Relaxed structures from a DFT study of a Ga dangling bond (backed by three N) near the interface of SiO2 on the polar faces of Al0.25Ga0.75N

They can include metastable forms and reference structures, such as a clean host or a free molecule. Learned potentials proposed many of the starting structures, and made any amorphous part.

A reaction's end (Al20Ga59H8N75O73Si33), relaxed in HSE06:
268
Lattice="11.4786 0 0 -0.4415 11.4701 0 0.8757 -0.6175 24.9292" pbc="T T T"
N 2.283 8.834 0.446
N 8.476 7.177 0.492
N 4.602 11.056 0.59
N 9.381 4.154 0.682
N 6.222 4.889 0.743
N 3.277 5.712 0.714
N 0.142 6.441 0.701
N 5.406 7.926 0.685
N 1.013 3.388 0.848
N 10.736 9.558 0.841
N 7.761 10.314 0.846
N 1.859 0.408 0.871
N 10.35 1.133 0.932
N 7.201 1.9 0.87
N 4.112 2.69 0.957
Ga 8.009 5.404 1.247
Ga 10.275 7.708 1.228
Ga 4.075 9.292 1.212
Ga 6.771 0.08 1.347
Ga 3.723 0.842 1.311
Ga 11.133 4.694 1.331
Ga 1.902 7.027 1.259
Ga 7.198 8.506 1.304
Al 1.032 10.059 1.276
Ga 8.988 2.391 1.401
Ga 2.766 3.97 1.42
Al 5 6.168 1.37
Al 9.466 10.851 1.427
Al 0.571 1.651 1.456
Ga 5.887 3.167 1.498
N 8.008 5.446 3.234
N 1.948 7.009 3.244
N 10.248 7.716 3.204
N 7.132 8.479 3.25
N 4.082 9.222 3.212
N 1.077 9.979 3.194
N 6.746 0.085 3.296
N 3.701 0.851 3.283
N 0.603 1.642 3.318
N 8.945 2.404 3.342
N 11.143 4.687 3.275
N 4.981 6.214 3.269
N 9.418 10.79 3.3
N 5.882 3.203 3.409
N 2.782 3.995 3.353
Ga 10.755 9.496 3.847
Ga 1.924 0.323 3.867
Ga 10.296 1.122 3.91
Ga 4.095 2.653 3.938
Ga 1.005 3.437 3.935
Ga 9.365 4.208 3.913
Al 6.293 4.973 3.913
Al 3.237 5.746 3.898
Ga 0.139 6.477 3.86
Ga 8.486 7.217 3.881
Al 5.396 7.983 3.856
Al 2.358 8.754 3.869
Ga 7.631 10.27 3.899
Ga 4.546 11.014 3.908
Ga 7.182 1.87 3.958
N 1.906 0.334 5.816
N 10.284 1.111 5.843
N 6.292 4.969 5.808
N 3.204 5.751 5.798
N 0.156 6.447 5.83
N 8.488 7.24 5.831
N 5.382 8.019 5.767
N 2.373 8.733 5.793
N 10.741 9.506 5.796
N 7.157 1.836 5.892
N 4.082 2.646 5.877
N 0.966 3.445 5.865
N 9.41 4.213 5.859
N 7.587 10.304 5.854
N 4.564 11.001 5.874
Ga 0.579 1.623 6.442
Ga 8.948 2.396 6.438
Ga 2.751 3.959 6.448
Al 11.152 4.695 6.438
Al 1.898 6.976 6.401
Ga 10.27 7.731 6.433
Al 4.108 9.245 6.436
Ga 1.025 10.019 6.432
Ga 9.393 10.78 6.415
Al 6.732 0.082 6.464
Ga 3.67 0.838 6.461
Ga 5.864 3.184 6.478
Ga 8.046 5.459 6.501
Ga 4.977 6.242 6.495
Ga 7.141 8.502 6.477
N 11.148 4.665 8.322
N 1.897 6.954 8.294
N 4.137 9.217 8.35
N 9.388 10.769 8.348
N 6.72 0.102 8.358
N 3.637 0.88 8.422
N 0.604 1.58 8.383
N 8.939 2.384 8.356
N 5.829 3.222 8.434
N 2.78 3.919 8.385
N 10.235 7.751 8.375
N 7.097 8.474 8.44
N 1.024 10.074 8.404
N 7.996 5.434 8.452
N 5.022 6.237 8.488
Ga 10.266 1.098 8.941
Al 4.084 2.677 8.932
Ga 0.098 6.463 8.924
Ga 2.346 8.732 8.912
Al 1.904 0.365 8.973
Ga 7.172 1.902 9.005
Ga 0.999 3.391 9.009
Ga 9.38 4.163 8.999
Ga 3.23 5.692 9.039
Ga 10.707 9.522 9.007
Ga 7.613 10.276 8.976
Ga 4.528 11.021 8.997
Al 6.283 4.945 9.129
Ga 8.472 7.227 9.08
Al 5.388 7.998 9.137
N 10.259 1.111 10.843
N 4.055 2.7 10.783
N 0.12 6.484 10.834
N 1.919 0.372 10.921
N 7.225 1.903 10.948
N 9.397 4.1 10.914
N 2.307 8.682 10.858
N 7.64 10.288 10.89
N 0.96 3.309 10.956
N 3.163 5.723 11.012
N 8.487 7.228 11.02
N 10.73 9.562 10.999
N 4.489 11.001 10.989
N 6.283 4.922 11.093
N 5.312 8.068 11.118
Al 1.823 6.945 11.312
Ga 3.722 0.947 11.359
Ga 1.058 10.034 11.355
Ga 6.746 0.111 11.506
Al 0.504 1.544 11.506
Al 8.988 2.361 11.527
Ga 11.161 4.672 11.484
Ga 9.372 10.834 11.508
Ga 5.801 3.072 11.589
Ga 2.718 3.884 11.641
Ga 8.129 5.4 11.661
Ga 10.277 7.724 11.69
Ga 7.18 8.537 11.66
Al 3.914 9.308 11.684
Ga 4.942 6.214 11.786
O 11.713 0.968 13.125
O 5.185 2.082 13.076
O 9.308 2.144 13.217
H 2.761 3.769 13.167
O 11.389 5.176 13.226
H 1.235 6.536 13.196
H 1.813 7.065 13.236
H 10.508 7.862 13.205
O 2.9 9.564 13.182
O 6.916 -0.105 13.268
O 8.715 5.274 13.37
O 7.546 8.913 13.419
O 4.976 6.128 13.62
O 9.088 11.052 13.654
Si 10.304 1.094 13.91
Si 7.514 10.405 14.001
Si 10.096 5.246 14.186
Si 5.3 2.313 14.678
Si 3.126 9.266 14.786
O 6.439 3.479 14.861
Si 4.23 6.332 15.032
O 3.374 7.695 14.95
O 4.455 10.098 15.07
O 3.809 2.687 15.192
O 10.233 3.997 15.194
O 3.079 5.194 15.237
O 10.136 6.549 15.181
O 10.663 1.456 15.442
O 7.022 10.5 15.544
O 5.752 1.064 15.587
O 1.227 3.21 15.666
Si 2.757 3.724 15.834
O 1.905 9.589 15.815
Si 5.499 10.972 15.915
Si 11.136 2.935 15.977
O 7.851 5.555 15.971
Si 7.217 4.047 16.16
Si 9.024 6.661 16.334
O 5.194 6.451 16.364
O 8.693 8.251 16.566
O 10.941 9.686 16.689
O 8.25 2.966 16.769
Si 1.004 9.426 17.166
O 6.072 4.199 17.3
O 3.022 3.803 17.405
Si 9.502 9.393 17.401
O 5.106 10.651 17.436
O 10.73 3.033 17.552
Si 5.698 5.707 17.74
O 8.604 10.714 17.709
O 9.569 6.186 17.782
O 1.112 7.972 17.929
Si 9.192 2.94 18.097
O 1.48 10.569 18.233
O 7.018 6.255 18.557
Si 3.182 4.629 18.76
O 4.463 5.627 18.765
O 9.027 1.574 18.92
O 9.926 8.908 18.891
Si 5.476 -0.399 18.988
Si 8.542 0.049 19.047
O 1.893 5.581 18.963
Si 8.537 5.761 18.957
O 8.716 4.15 19.079
O 4.539 0.919 19.154
O 6.976 0.035 19.338
Si 1.443 7.099 19.28
Si 1.738 -0.35 19.757
O 3.418 3.455 19.828
O 4.531 9.761 19.825
O 2.133 1.202 19.958
O 2.674 7.851 20.003
Si 3.612 1.879 20.093
Si 10.026 9.835 20.224
O 11.254 10.869 20.196
O 9.001 6.477 20.321
O 11.66 6.896 20.304
O 8.735 10.776 20.34
Si 3.33 9.138 20.725
O 2.213 10.301 20.801
Si 10.269 7.124 21.09
O 10.136 8.713 21.359
O 4.338 1.915 21.529
O 5.776 -0.243 22.111
O 3.654 8.678 22.256
Si 5.235 1.168 22.617
O 10.142 6.469 22.602
O 5.353 4.205 23.223
O 1.569 7.307 23.24
O 6.154 8.634 23.166
O 11.479 4.266 23.291
O 2.753 4.705 23.339
O 6.425 1.946 23.398
O 10.188 1.918 23.382
O 8.774 4.107 23.381
O 7.404 6.259 23.396
O 1.534 0.873 23.512
O 4.676 6.614 23.543
Ga 6.008 10.368 23.534
O 8.191 -0.565 23.584
O 8.732 8.331 23.561
Si 2.7 8.381 23.552
O 10.323 10.351 23.644
O 4.112 0.655 23.748
Ga 7.012 3.724 23.725
Ga 1.188 5.569 23.675
Si 8.959 6.748 23.68
O 1.998 9.86 23.678
Si 10.199 3.461 23.795
Si 4.201 5.08 23.842
Si 6.15 7.232 23.838
Ga 11.266 0.594 23.881
Si 2.704 -0.059 24.043
Si 8.85 9.853 24.008
H 8.035 1.253 24.776
H 1.916 2.749 24.754
H 11.558 9.041 24.752
H 5.087 2.111 24.875

A reaction's end (Al20Ga59H8N75O73Si33), relaxed in HSE06:
268
Lattice="11.4786 0 0 -0.4415 11.4701 0 0.8757 -0.6175 24.9292" pbc="T T T"
N 2.295 8.835 0.446
N 8.487 7.175 0.493
N 4.615 11.059 0.593
N 9.394 4.153 0.689
N 6.233 4.887 0.746
N 3.288 5.712 0.718
N 0.153 6.441 0.707
N 5.417 7.928 0.688
N 10.748 9.559 0.846
N 1.874 0.41 0.871
N 10.363 1.131 0.937
N 7.215 1.9 0.875
N 1.025 3.388 0.851
N 7.774 10.316 0.854
N 4.126 2.688 0.955
Ga 10.286 7.708 1.233
Ga 4.087 9.294 1.214
Ga 3.737 0.843 1.316
Ga 11.147 4.693 1.338
Ga 8.02 5.404 1.252
Ga 1.914 7.028 1.263
Ga 7.211 8.506 1.31
Al 1.045 10.06 1.278
Ga 6.784 0.08 1.354
Ga 9.002 2.39 1.409
Ga 2.78 3.968 1.421
Al 5.012 6.168 1.372
Al 9.479 10.85 1.437
Al 0.584 1.65 1.46
Ga 5.899 3.167 1.503
N 8.024 5.445 3.242
N 1.963 7.008 3.248
N 10.263 7.715 3.21
N 4.099 9.222 3.214
N 1.092 9.978 3.196
N 6.764 0.084 3.303
N 3.717 0.85 3.287
N 0.618 1.64 3.322
N 11.16 4.685 3.282
N 4.998 6.213 3.271
N 7.15 8.478 3.257
N 9.436 10.789 3.31
N 8.963 2.401 3.351
N 5.898 3.202 3.413
N 2.798 3.992 3.353
Ga 1.941 0.322 3.871
Ga 10.315 1.119 3.922
Ga 4.11 2.652 3.945
Ga 1.023 3.434 3.942
Ga 9.382 4.205 3.92
Al 6.307 4.972 3.918
Al 3.254 5.742 3.897
Ga 0.154 6.476 3.866
Ga 8.504 7.217 3.891
Al 5.412 7.981 3.859
Al 2.376 8.754 3.869
Ga 10.773 9.494 3.856
Ga 7.65 10.269 3.909
Ga 4.563 11.014 3.914
Ga 7.198 1.869 3.965
N 1.927 0.332 5.817
N 6.308 4.968 5.814
N 3.225 5.746 5.793
N 0.172 6.445 5.838
N 8.513 7.239 5.848
N 5.403 8.017 5.769
N 2.395 8.734 5.789
N 10.763 9.502 5.807
N 10.307 1.106 5.857
N 7.178 1.834 5.9
N 4.099 2.645 5.883
N 0.986 3.439 5.871
N 9.428 4.208 5.866
N 7.612 10.302 5.867
N 4.586 11.003 5.878
Ga 8.969 2.39 6.447
Al 11.172 4.688 6.443
Al 1.922 6.975 6.392
Al 4.129 9.245 6.438
Ga 1.05 10.019 6.438
Ga 9.42 10.774 6.433
Al 6.753 0.08 6.473
Ga 3.687 0.837 6.471
Ga 0.606 1.617 6.458
Ga 5.88 3.181 6.483
Ga 2.77 3.961 6.46
Ga 8.062 5.453 6.503
Ga 4.99 6.24 6.503
Ga 10.295 7.732 6.453
Ga 7.158 8.5 6.481
N 11.171 4.655 8.325
N 1.926 6.951 8.27
N 4.167 9.218 8.344
N 6.75 0.097 8.368
N 3.657 0.877 8.429
N 0.634 1.567 8.402
N 8.964 2.376 8.366
N 5.848 3.216 8.437
N 2.798 3.923 8.394
N 10.268 7.754 8.417
N 1.056 10.075 8.402
N 9.426 10.759 8.374
N 8.011 5.428 8.458
N 5.035 6.238 8.494
N 7.119 8.471 8.45
Al 4.098 2.675 8.939
Ga 0.162 6.446 8.912
Ga 2.371 8.72 8.92
Al 1.936 0.349 9.014
Ga 10.296 1.096 8.956
Ga 7.193 1.901 9.011
Ga 1.024 3.381 9.023
Ga 9.402 4.158 9.002
Ga 10.773 9.54 9.028
Ga 7.644 10.273 8.986
Ga 4.549 11.021 8.999
Al 6.289 4.942 9.129
Ga 3.232 5.705 9.074
Ga 8.48 7.217 9.06
Al 5.403 7.996 9.139
N 4.07 2.703 10.784
N 0.168 6.459 10.821
N 2.367 8.671 10.814
N 10.289 1.095 10.861
N 9.407 4.091 10.914
N 7.685 10.276 10.903
N 1.955 0.354 10.963
N 7.246 1.901 10.957
N 0.974 3.297 10.97
N 3.168 5.724 11.025
N 8.512 7.216 11.039
N 4.523 11.009 10.988
N 6.288 4.92 11.086
N 5.346 8.069 11.132
N 10.812 9.544 11.095
Ga 3.758 0.958 11.404
Ga 10.327 7.694 11.386
Ga 6.775 0.105 11.499
Al 0.538 1.526 11.531
Al 9.01 2.351 11.533
Ga 11.176 4.656 11.49
Al 1.847 6.976 11.543
Ga 1.206 10.004 11.536
Ga 9.412 10.824 11.534
Ga 5.809 3.068 11.585
Ga 2.734 3.899 11.648
Al 3.929 9.315 11.636
Ga 8.12 5.361 11.661
Ga 7.194 8.541 11.678
Ga 4.931 6.204 11.795
O 11.717 0.942 13.148
O 5.156 2.056 13.068
H 1.572 7.265 13.078
O 2.749 9.715 13.103
O 9.324 2.139 13.225
H 2.756 3.736 13.171
O 11.258 5.18 13.214
O 6.928 -0.122 13.261
H 11.072 7.753 13.299
O 8.597 5.229 13.395
H 10.362 8.03 13.407
O 7.619 8.908 13.431
O 4.991 6.105 13.627
O 9.089 11.052 13.712
Si 10.312 1.093 13.934
Si 7.512 10.4 14.022
Si 9.995 5.212 14.185
Si 5.254 2.33 14.669
Si 3.036 9.326 14.706
O 6.398 3.489 14.84
O 3.441 7.793 14.841
Si 4.202 6.381 15.004
O 4.334 10.228 14.952
O 10.026 6.558 15.137
O 3.767 2.736 15.167
O 10.163 4.006 15.233
O 3.037 5.261 15.238
O 10.665 1.474 15.461
O 6.93 10.468 15.537
O 5.721 1.096 15.596
O 1.183 3.272 15.664
Si 2.721 3.782 15.815
O 1.84 9.575 15.779
Si 5.411 10.988 15.87
Si 11.105 2.962 15.996
O 7.773 5.571 15.969
Si 7.153 4.059 16.151
Si 8.947 6.671 16.322
O 5.134 6.498 16.366
O 8.635 8.265 16.55
O 10.9 9.664 16.66
O 8.19 2.986 16.77
Si 0.962 9.414 17.146
O 5.998 4.22 17.278
O 2.993 3.824 17.386
Si 9.462 9.397 17.381
O 4.981 10.62 17.375
O 10.682 3.047 17.568
Si 5.639 5.731 17.727
O 8.588 10.737 17.666
O 9.511 6.196 17.762
O 1.079 7.963 17.909
Si 9.136 2.955 18.095
O 1.432 10.56 18.214
O 6.966 6.266 18.548
Si 3.144 4.63 18.753
O 4.415 5.639 18.767
Si 5.411 -0.417 18.928
O 8.959 1.585 18.907
Si 8.485 5.774 18.948
O 9.88 8.916 18.871
Si 8.494 0.053 19.003
O 1.844 5.569 18.964
O 4.497 0.913 19.115
O 8.663 4.165 19.078
O 6.922 0.001 19.241
Si 1.405 7.093 19.267
Si 1.696 -0.362 19.743
O 3.381 3.443 19.81
O 4.481 9.759 19.797
O 2.107 1.185 19.955
O 2.642 7.835 19.987
Si 3.586 1.868 20.074
Si 9.974 9.845 20.203
O 11.206 10.875 20.176
O 8.958 6.491 20.308
O 11.617 6.915 20.286
O 8.678 10.783 20.302
Si 3.292 9.125 20.706
O 2.16 10.274 20.785
Si 10.228 7.136 21.076
O 10.08 8.726 21.342
O 4.338 1.9 21.5
O 5.785 -0.246 22.104
O 3.641 8.67 22.233
Si 5.238 1.168 22.598
O 10.123 6.474 22.585
O 5.36 4.21 23.224
O 1.569 7.309 23.247
O 6.147 8.639 23.171
O 11.479 4.278 23.294
O 2.76 4.706 23.344
O 6.427 1.949 23.378
O 10.201 1.92 23.387
O 8.781 4.107 23.388
O 7.403 6.26 23.399
O 1.542 0.872 23.515
O 4.678 6.618 23.548
Si 2.707 8.38 23.547
Ga 6.017 10.376 23.534
O 8.201 -0.564 23.589
O 8.729 8.331 23.574
O 10.332 10.348 23.645
O 4.119 0.663 23.737
Ga 7.018 3.722 23.725
Ga 1.196 5.57 23.681
Si 8.959 6.747 23.682
O 2.014 9.863 23.677
Si 10.208 3.463 23.801
Si 4.208 5.082 23.846
Si 6.153 7.236 23.842
Ga 11.275 0.592 23.886
Si 2.716 -0.056 24.043
Si 8.86 9.854 24.016
H 8.053 1.252 24.781
H 1.927 2.748 24.757
H 11.568 9.041 24.756
H 5.101 2.105 24.872
